Computed values

Within r²SCAN+rVV10, AgInGeSe4 (I-4) is found to have a nearest neighbours (Ge–Se) of 2.37 Å, a nearest neighbours (In–Se) of 2.61 Å and a nearest neighbours (Ag–Se) of 2.65 Å.
Ga2 Lu1 (Imma) was studied in r2SCAN, where its phonon energy below which half of the resistivity at 77 K lies equals 12 meV.